Calculated properties

ωB97M-V//ωB97X-D3(BJ) predicts that gaseous Rh(allyl)3⁻ (rearranged, anion of: tris(allyl)rhodium) has a ground state multiplicity M of 2.

r2SCAN with a full core hole predicts that an O atom (neighbours Ga at 1.85 Å (which has 4 O), Ga at 1.91 Å (5 O), Ga at 1.92 Å (4 O)) in low-density amorphous InGaZnO4 (5.24 g/cm³) (quenched structure 2, no defects, broadening of 1 eV, energy axis shifted so the ZnO peak matches experiment) (remark: not checked against measurements; a learned potential made the glass) has a cross section at the 1st of 4 maxima in the O K-edge NEXAFS spectrum of 1.41 Mb, an O K-edge XANES peak height (absolute cross section, 2nd of 4 peaks) of 1.01 Mb, an O K-edge NEXAFS cross section at the 3rd of 4 maxima of 0.52 Mb and an O K-edge absorption cross section at the 4th of 4 peaks of 0.36 Mb.

RPBE ΔSCF on r2SCAN+rVV10 geometries gives an O atom (bonded to Mo, and to Al of the surface; one of 2 alike) of intact adsorbed MoO2Cl2 on bare NiAl(110) (coverage 1.08 per nm²) (remark: its lab check passed, but had no case like this) an O 1s core-electron binding energy (CEBE) from E_F on a scale anchored to one measured line of 529.97 eV.

r2SCAN+rVV10 gives the etch step (*Si)2(*SiH)SiCl + HCl(g) → (*Si)(*SiH)SiCl2 + *SiH (HCl breaking the Si-Si back bond) on Si(100)-(2×1) passivated with one H per dimer atom (two per dimer) (lateral cell area of 1.18 nm²) (remark: this method missed its lab check on barriers; other bonds change too) an intrinsic barrier from the adsorbed state of 1.50 eV, an energy of the transition state relative to the isolated reactants of 1.31 eV, a reverse barrier of 1.44 eV and an effective barrier, defined as the largest rise from any state to a later state of 1.50 eV.

r2SCAN+rVV10 gives the reaction Si-CH3 + H2O → Si-OH + CH4 of one molecule with one Si-CH3 bond in Si30C10O55H30 supercell representing OSG (SiCOH) with 1 terminal methyl per 3 Si (one bond chosen as representative, 1.83 Å long, coordination 3 O + 1 C at the attacked Si and 3 H + 1 Si at the leaving C, angles to the bond at that C 110°, 111°, 111°) (remark: this method missed its lab check on reaction energies; the glass is a bond-switching model) an overall reaction energy from the separated molecule and glass to the reacted glass and gaseous by-product (negative if exothermic) of -1.17 eV.

r2SCAN+rVV10//rev-vdW-DF2 predicts that the reaction 1/2 [RuCl4]2(g) → Ru(s) + 2 Cl2(g) (remark: this method missed its lab check, putting depositions too far uphill) has an electronic energy of reaction of 2.62 eV, a reaction free energy at 200 °C with each gas at 1 bar of 1.67 eV, a reaction free energy at 300 °C with each gas at 1 bar of 1.49 eV and a reaction free energy at 400 °C with each gas at 1 bar of 1.31 eV.

TASK predicts that an O vacancy near the interface between amorphous HfO2 and monolayer WSe2, HfO2 on top (d = 1.5 Å from interface 2 into a-HfO2, local coordination 3 × Hf) (remark: one site in one model; a nearby site is lower; a lower state of another sort isn't counted; a lower structure may be missing; the same calculation in HSE06 missed its lab check) has an effective Hubbard correlation energy U of the defect at charge +1 of -0.15 eV.

PBEsol gives Cr in an interstitial position in zinc-blende BP (neutral charge state) (remark: from a small supercell, whose images affect the defect strongly) a Cr–B interatomic distance (4 closest B neighbours) of 2.03 angstrom, a k_stretch(Cr–B) for the 4 nearest B atoms of 6.4 eV/Å², a Cr–P interatomic distance (6 closest P neighbours) of 2.34 angstrom and a k_stretch(Cr–P) for the 6 nearest P atoms of 7.1 eV/Å².

harmonic transition-state theory on optB88-vdW//rev-vdW-DF2 gives I atom transfer from adsorbed MoOI4 to the Si-terminated (112) surface of tetragonal MoSi2, leaving MoOI3* (remark: the same calculation in rev-vdW-DF2 missed its lab check on barriers) a log10 of the backward rate constant in site⁻¹ s⁻¹ at 300 °C and unit coverages of 0.4 and a log10 of the reaction probability per incident gas molecule at 300 °C of 0.0.

r2SCAN+rVV10 gives the reaction Zr(NMe2)4 → ZrC8H24N4* (in which the surface's N-Si bond parts; Zr(NMe2)4 = tetrakis(dimethylamido)zirconium) on non-crystalline Si3N4 with 4.3 surface NH2 and 4.3 surface NH per square nanometer (lateral cell area: 1.16 nm²) (remark: not checked against measurements; its edge-sharing tetrahedra may be unusually reactive; one patch of a glass that a learned potential made; other bonds change too; the slab has a lower form) an energy change from isolated reactants to adsorbed products, surface annealed of -2.03 eV.

HSE06 predicts that an O vacancy with added N near the interface of amorphous HfO2 on amorphous In2O3 (2.4 Å into the amorphous In2O3 from interface 1) (remark: one site in one model; a metastable level; the glass itself may hold the carrier; includes a wider rearrangement of the stack; this method missed its lab check) has a Fermi level above the amorphous In2O3 VBM at which charge states +3 and +2 have equal formation energy of 1.53 eV and a Fermi level above the amorphous In2O3 VBM at which charge states 0 and -1 have equal formation energy of 1.89 eV.

LDA predicts that oxygen-deficient Pb-doped rutile TiO2 (1 Ti-site Pb and 1 O vacancy in 16 f.u.) (most stable of the configurations tested, unstressed, monoclinic Cm, axes as in ideal rutile with a ≤ b) (remark: not checked against measurements; the rutile cell is partly reconstructed; the rutile cell can't hold a distortion that may lower it) has an a-axis length of 4.588 angstrom, a b-axis lattice constant of 4.588 angstrom, a c of 2.931 angstrom, a cell volume divided by the number of formula units of 30.85 Å3 and a maximum deviation of the cell angles from 90° of 1.0 degrees.

HSE06 ΔSCF on r2SCAN+rVV10 geometries gives a surface Hf atom (bonded to 6 O, and to O of the adsorbate; 1.9 Å below the adsorbate-free surface's top heavy atom; one of 2 alike) beside intact adsorbed MeSO3H on OH-terminated m-HfO2(-111) (terminal OH: 2.3 nm⁻², bridging OH: 2.3 nm⁻²) (coverage 0.76 × 10¹⁴ cm⁻²) (remark: its lab check passed, but had no case like this; its calibration, in a metal, may not carry over; at best metastable, as a reacted form is lower; less sure for a transition metal in a compound) a Hf 4f7/2 core-electron binding energy (CEBE) from the adsorbate-free substrate's vacuum level on a scale anchored to one measured line of 21.55 eV.

r2SCAN+rVV10 predicts that tetragonal (P42/nmc) Hf0.5Zr0.5O2 co-doped with Y on 6.25% and Ga on 6.25% of the cation sites, with compensating vacancies on 3.12% of the O sites (relaxed lattice parameters and positions (zero stress), one Hf14Zr14Y2Ga2O62 SQS, no configurational averaging) (remark: the tetragonal cell is distorted, and is tetragonal only on average; the cell is held, and may deform if free) has an effective polar phonon frequency ω_eff of 228 cm⁻¹.

r2SCAN + defect scattering theory gives interstitial Si in TiSi (Pnma) (remark: not checked against measurements; only the initial slope, as a whole at.% may add far less) an average residual resistivity per at.% over crystal directions, dilute limit of 116 μΩ cm per at.%, a dρ_0,a/dc (c → 0) of 120 μΩ cm per at.%, a dilute-limit defect resistivity per at.% for current along b of 126 μΩ cm per at.% and a specific residual resistivity along the c axis (dilute limit) of 102 μΩ cm per at.%.

HSE06 ΔSCF on r2SCAN geometries gives Ir at the Zn position in ZnO (charge +3, atom: Zn with 3 O at 1.90 Å, 5.3 Å from the defect) (remark: such values missed their lab check, which had only other elements) a Zn 2p BE shift vs. pristine crystal of 1.72 eV.

PBEsol gives substitutional Mn on Ru sites at the RuAl(110)/TiN(111) interface (N-terminated TiN) (area per solute 1.64 nm², supercell with 13:21 surface cells, rotation angle 11.3°, in-plane strains in TiN of 1.7% and -1.2%) (remark: not checked against measurements; an idealized interface, with no sites tried inside the TiN) a segregation energy at the most stable site, relative to a substitutional site in bulk RuAl (negative = favorable segregation) of -0.74 eV.

r2SCAN-D4/SMD//B3LYP-D4 gives the aqueous reaction of water with the SiO2 model cluster Si(OH)3-OSiH3 that breaks the Si–O bond (6 additional explicit water molecules, pure water, associative pathway, not the lowest one found) (remark: this method missed its lab check) a Δ‡G at 25 °C (greatest increase from the reactants or any preceding local minimum) of 63.8 kJ mol⁻¹.

DD-RSH-CAM predicts that B in an interstitial position in rhombohedral AlF3 (remark: a lower state may be missing; the host's gap may be too wide; this method missed its lab check) has a (+/3+) level relative to the valence band maximum of 8.64 eV, a (+/3+) level's depth below the conduction band minimum of 6.88 eV, a (0/+) level relative to the valence band maximum of 9.60 eV, a donor ionization energy (0/+) of 5.92 eV, an acceptor ionization energy (−/0) of 11.54 eV and a (−/0) level's depth below the conduction band minimum of 3.98 eV.

PBE0-D3(BJ)//ωB97X-D3(BJ) predicts that the gas-phase dissociative electron attachment e⁻ + MoO2Cl(NMe2) → MoOCl(NMe2) + O⁻ (remark: not checked against measurements; a ground state's spin is unsure) has an E_th (thermochemical, 0 K) of 4.99 eV.

r²SCAN gives the twin lamella three spacings thick on (111) in C (Fd-3m) (both faces together, repeated every 49 Å) (remark: not checked against measurements) a calculated band gap of the perfect crystal of 4.358 eV.

r2SCAN+rVV10//rev-vdW-DF2 predicts that solid Mg(thd)2(en) (molecular crystal, P-1, Z = 4 (primitive cell), ordered model of the disordered structure) (remark: the same calculation in rev-vdW-DF2 missed its lab check on differences between like compounds) has a static energy of sublimation ΔE_sub, phonons and molecular vibrations excluded of 164.4 kJ mol⁻¹ and a ΔH_subl at 298 K (est., static energy less 2RT) of 159.4 kJ mol⁻¹.

LAK on r2SCAN geometries predicts that an In atom (neighbours O at 2.21, 2.27, 2.27, 2.29, 2.30, 2.33 and 2.34 Å; nearest metal Zn at 2.93 Å; 4.65 Å from the defect) at an O vacancy (charge +1; the missing O was bonded to 1 In and 3 Zn; nearest metals In at 1.7 Å, Zn at 2.2 Å, Zn at 2.4 Å, Zn at 2.9 Å and Zn at 3.3 Å) in amorphous InZnO_x (In/Zn = 1/1) (remark: not checked against measurements; a learned potential made the glass; it may ionize in a larger cell; the isotropic part lacks core polarization; this form is never the stable one in HSE06) has an isotropic hyperfine constant A_iso of ¹¹⁵In of 55.7 MHz, a weakest principal hyperfine coupling to the indium-115 nucleus of 54.9 MHz, a middle eigenvalue of the In-115 hyperfine matrix (ordered by magnitude) of 55.0 MHz and a largest-magnitude principal value of the ¹¹⁵In hyperfine tensor of 57.2 MHz.

r2SCAN+rVV10//rev-vdW-DF2 predicts that the reaction Ir(C2H4)2(Cp)* → Ir(cyclo[CCHCHCHCH])(C2H4)2* + H* on Ir(111) (remark: this method puts whole depositions too far uphill) has a reaction energy E_rxn, non-interacting separate adsorbates of -3.01 eV.

CCSD(T)//PBE0-D3(BJ) gives the gas-phase reaction AsF3 → AsF2 + F an enthalpy of bond dissociation at 298 K of 480.1 kJ mol⁻¹.

HISS gives O interstitial in 2:1:1 (In:Ga:Zn) amorphous In-Ga-Zn oxide (at a site where it rests at charge 0 as a peroxide ion, with O bonded to In at 2.25 Å, In at 2.27 Å, In at 2.28 Å, and O bonded to In at 2.15 Å, In at 2.59 Å, Fermi level at the conduction band minimum, against ½O2) (remark: a learned potential made the glass; not checked against measurements, and a related check on crystals missed; a single hole may be bound too weakly; one site in one model; a lower form of another sort isn't counted) a formation energy in charge state -1 of -0.47 eV.

RPBE ΔSCF on r2SCAN+rVV10 geometries predicts that a C atom (bonded to 2 F and C, and to Ti of the surface; one of 2 alike) of intact adsorbed hexafluorobutadiene on clean TiN(100) (coverage 0.86 × 10¹⁴ cm⁻²) (remark: not checked against measurements; partly dissociated, with a bond stretched by over 18%; at best metastable, as a reacted form is lower) has a C 1s binding energy shift with respect to C bound to 2 F and another C in gaseous C4F6 (adsorbate-free surface's work function added) of -5.94 eV.

HSE06 gives S on F's site in rhombohedral YOF (R-3m) (remark: a further charge may be stable; not checked against measurements) a most positive stable charge state of 5 e and a lowest stable net charge of -1 e.

harmonic transition-state theory on r2SCAN+rVV10//rev-vdW-DF2 predicts that the decomposition of surface-bound WHBr to surface-bound WH and bromine adatom on W(110) (remark: the same calculation in rev-vdW-DF2 missed its lab check on barriers) has a 200 °C forward rate constant, log10(k/s⁻¹) of 8.2, a 300 °C forward rate constant, log10(k/s⁻¹) of 9.0, a 400 °C forward rate constant, log10(k/s⁻¹) of 9.6 and a log10 of the backward rate constant in site⁻¹ s⁻¹ at 300 °C and unit coverages of 11.0.

r²SCAN gives Co at the Ge position in ordered Ge0.25Si0.75 (P-4m2, #115) (alloy with ordered site occupancies) (remark: this charge state isn't settled) a r_min(Co–Si), charge state q = -1 of 2.23 angstrom and an off-center displacement of Co (charge state -1) of 0.02 angstrom.

PBEsol on r2SCAN+rVV10 geometries gives a free-standing (110) film of 6 cation layers cut from tetragonal (P42/nmc) Hf0.5Zr0.5O2 (indexed on a 3.6 × 3.6 × 5.2 Å cell, Hf and Zr in alternate planes, with 2 HCl taken up on each face per 26 Å² cell) (remark: not checked against measurements; it may have no barrier to the lower form; sensitive to the arrangement of H; only metastable) an unsigned vacuum potential jump ΔV_vac between opposite faces of 0.01 eV.

r2SCAN+rVV10 gives rutile TiO2 with 1 Ti replaced by Hf in a supercell of 8 formula units ((110) film clamped to the lattice of IrO2, space group Imm2, the ideal rutile cell's axes a ≤ b) (remark: not checked against measurements; functionals give different space groups; for one orientation of the dopants; the cell is polar, so this may be a frozen ferroelectric's response; undoped rutile TiO2 comes out much too soft; includes local shifts around the defects) an ionic polarisation (point-charge model, formal valences) of 25.8 μC/cm2.